a-Ga-Zn-O (cation ratio Ga:Zn = 1:5), Zn atom (bonded to 4 O at 1.94 to 2.04 Å) (the lower in coupling of 2 such), defect-free, quenched sample 6 by HSE06 on r2SCAN geometries (remark: such values missed their lab check; a learned potential made the glass) => ⁶⁷Zn quadrupole coupling constant (C_Q) -14.5 MHz
rutile GeO2 in P4_2/mnm, Ga_{Ge}-Ga_{Ge} complex, charge 0, spin 1, about Cs symmetry, nucleus: Ga with 6 O at 1.87 to 2.08 Å, part of the defect, 2.04 Å from the atom with the most spin by DD-PBE0 on HSE06 geometries => ⁶⁹Ga nuclear quadrupole coupling eQV_zz/h 20.1 MHz, spin density integrated over the atom's Voronoi cell -0.011 electrons
InGaZnO4 in the amorphous phase, O atom (bonded to 2 In and 2 Zn; 3.60 Å from the defect) at an O vacancy holding one H (charge -1; as H on metal; the missing O was bonded to 3 In and 1 Zn; nearest metals In at 2.1 Å, In at 2.1 Å, In at 2.4 Å, Zn at 2.4 Å and Zn at 3.0 Å) by r2SCAN (remark: not checked against measurements; a learned potential made the glass; it may ionize in a larger cell; metals trap two of the electrons, and in HSE06 such forms are almost never as stable as charge +1; without the cell's charged background, about 0.2 eV higher per unit of positive charge; with the core hole its sign may differ) => initial-state ΔBE(O 1s) vs. the O mean in the defect-free film 0.08 eV, O 1s binding energy shift without final-state effects, relative to the same atom in the absence of the defect -0.03 eV
trigonal CW2 in P-31m, Zn_{C} center, the lowest of the inequivalent sites, rich limits set by the pure elements or spontaneous vacancies, ignoring other compounds by RPBE on r2SCAN geometries (remark: not checked against measurements) => Zn impurity formation energy in the W-rich limit, referenced to bulk Zn 4.33 eV, Zn impurity formation energy in the C-rich limit, referenced to bulk Zn 4.43 eV
α-quartz O2Si, Ga_{Si}-Mg_{Si} complex, in its lowest form at each charge by HSE06 (remark: the pair may not be bound; the supercell may bias an open shell's anisotropy; depends on the cell's size; its two charges lie on unlike sites or axes; not checked against measurements) => ε(-1/-2) − E_VBM at ΔV/V = -1.5% (hydrostatic) 3.471 eV, ε(-1/-2) − E_VBM at ΔV/V = +1.5% (hydrostatic) 3.538 eV, ε(-1/-2) − E_VBM at -2% biaxial (001) strain 3.363 eV, ε(-1/-2) − E_VBM at +2% biaxial (001) strain 3.653 eV, ε(-1/-2) − E_VBM for the lowest-energy orientation under [100] uniaxial stress at -1% strain 3.486 eV, ε(-1/-2) − E_VBM for the lowest-energy orientation under [100] uniaxial stress at +1% strain 3.535 eV
WS2, recoiling S atom, 2H polytype, bonded to 3 W, 150-atom cell at 0 K, at r2SCAN+rVV10's lattice, kicked along [-1 0.24 0.76 0.03], 38° from pointing at a bonded neighbour, on a line that passes 0.9 Å from the S atom 3.0 Å ahead, one trajectory after a recoil of 20.6 eV by r2SCAN molecular dynamics => PKA displacement magnitude Δr(t = 39.47 fs) 2.83 Å, PKA displacement magnitude Δr(t = 61.55 fs) 3.74 Å, PKA displacement magnitude Δr(t = 90.28 fs) 4.23 Å, PKA displacement magnitude Δr(t = 133.09 fs) 4.73 Å, PKA displacement magnitude Δr(t = 199.65 fs) 4.57 Å, PKA displacement magnitude Δr(t = 295.62 fs) 4.79 Å
isolated Rh adatom on a 1T-SnS2 monolayer by PBEsol (remark: the same calculation in r2SCAN+rVV10 missed its lab check on metal adatoms) => adatom adsorption energy, E_ads = E(slab+atom) − E(slab) − E(atom) -5.708 eV
Ta(CH3)3Cl2* scission to Ta(CH3)3Cl* + Cl* on Al-terminated Al3Ta (110) precovered by 7.2 Cl nm⁻², 1.4 nm² cell by harmonic transition-state theory on rev-vdW-DF2 (remark: this method missed its lab check on clean surfaces' barriers; the layer has a lower arrangement that the search missed; the barrier may be far too high, as the path may not begin at the reactant's lowest pose; the surface itself rearranges; counts from the reactant's rearranged layer; may include a further rebuilding of the surface; only an estimate, as no saddle converged; may be too fast, as any rise to the separated fragments isn't counted) => log10 of the probability of reaction per impinging gas molecule at 300 °C, provided the layer does not block it -12.2
organosilicate glass (SiCOH) with 25% of the bridging O atoms replaced by CH2 (Si32C16O48H32 supercell), reaction Si-C + H2S → Si-SH + H-C of one molecule with one Si-C bond, at one 1.86 Å bond picked as typical, with the attacked Si bonded to 2 O and 2 C, and the leaving C to 2 H and 2 Si at angles of 107°, 110° and 115° to the bond by r2SCAN on r2SCAN+rVV10 geometries (remark: the same calculation in r2SCAN+rVV10 missed its lab check on reaction energies; the glass is a bond-switching model) => E(product) − E(empty glass) − E(free molecule) 0.85 eV
F-covered Nb(110) at a coverage of 13.0 F atoms/nm², starting from the clean surface, 0.92 nm² cell by RPBE//r2SCAN+rVV10 (remark: r2SCAN+rVV10 missed its lab check on level shifts) => work function 4.74 eV, change in surface work function compared with the surface before modification 0.36 eV
sublimation In2(tBu)4(C2H6NO)2(s) → In2(tBu)4(C2H6NO)2(g) (C2H6NO has SMILES CN(C)[O-]), molecular crystal, space group P-1, 2 formula units per primitive cell, hypothetical packing copied from the Ga analogue by rev-vdW-DF2 (remark: this method missed its lab check on differences between like compounds; the real compound may be bridged, and far less volatile; this functional's sublimation energies depend on the pseudopotentials) => static-lattice sublimation energy 142.9 kJ/mol, latent heat of sublimation at 298 K, estimated by subtracting 2RT from the static energy 137.9 kJ/mol, energy cost of breaking up the lattice into free molecules without geometry relaxation 146.0 kJ/mol, conformational energy change from the in-crystal to the relaxed gas-phase geometry -3.1 kJ/mol
silicon vacancy close to the Si(001)/Si4O5N2 interface, 1.0 Å into the Si from interface 1, at a site bonded to 1 O + 3 Si by TASK (remark: one site in one model; its rebonding leaves an atom further out short of a bond; the same calculation in HSE06 missed its lab check) => spacing of the (q/q−1) and (q+1/q) charge transition levels, U_eff = ε(q/q−1) − ε(q+1/q), at q = +1 0.68 eV
Mo(110), with half a layer of O in threefold hollows (2×1), one impact of a neutral 50 eV Ar atom, incident at 75° from the normal, on a line that passes 1.74 Å from O 1.1 Å above the top and 1.92 Å from O 1.1 Å above the top, slab at 0 K by r2SCAN molecular dynamics (remark: one trajectory, not a mean) => kinetic energy of the retained atoms at the end of the 226 fs run 4.22 eV, potential-energy increase ΔE_p in the final frame, at 226 fs 4.43 eV, heat carried away to the surrounding material via damping during the entire 226 fs simulation 2.61 eV
Si-terminated TaSi2(10-12) slab with Sc substituted at one Si site 4.2 Å below the surface by BEEF-vdW on rescaled rev-vdW-DF2 geometries (remark: the same calculation in rev-vdW-DF2 missed its lab check on pure metals) => substitutional energy of Sc at the Si site (μ_Sc and μ_Si from the pure solids) 1.37 eV
HfSSe/SnS2 heterobilayer (HfSSe on top, ordered S-Hf-Se from the bottom) under interlayer sliding from AbC AbC to AbC BcA stacking, sites lettered from the bottom, anions in capitals, strained to a common lattice by HSE06-D3(BJ) on r2SCAN+rVV10 geometries (remark: not checked against measurements) => change in the electrostatic potential discontinuity, top-side minus bottom-side vacuum 6.7 mV, switchable vertical polarization in 2D (half the absolute difference in areal dipole density between the two states) 0.029 pC/m
bare α-Al2O3(1-102) slab, etch step CH2F2(g) → CH2F (on 1 Al and 1 O) + F (on 1 Al) (CH2F2 breaking its C-F bond), 1.22 nm² cell by RPBE//r2SCAN+rVV10 (remark: not checked against measurements) => activation energy from the adsorbed state 1.27 eV, barrier height relative to the separated reactants 1.26 eV, reverse barrier 2.36 eV